DFT results

Crystal & Symmetry & Method & Volume [Å3/atom] \\
\hline
monoclinic Na$_{2}$BeCoO$_{4}$ & Pc, no. 7 & r2SCAN meta-GGA & 11.6 \\